At the r2SCAN level, Ba7GdZr2Ti6O23N (space group No. 8) shows a compression modulus of 120 GPa. At the r2SCAN level, LaCuGe (space group No. 187) shows a compression modulus of 83 GPa.